Calculated properties

HSE06 predicts that MgCoGa in I4mm (remark: doubtful) has a G_VRH of 37.76 GPa, an aggregate Young's modulus Y (VRH) of 96.37 GPa, a single-crystal elastic constant C11 of 100.7 GPa, a single-crystal elastic constant C12 of 66.72 GPa, a single-crystal elastic constant C13 of 57.74 GPa and a single-crystal elastic constant C33 of 85.28 GPa.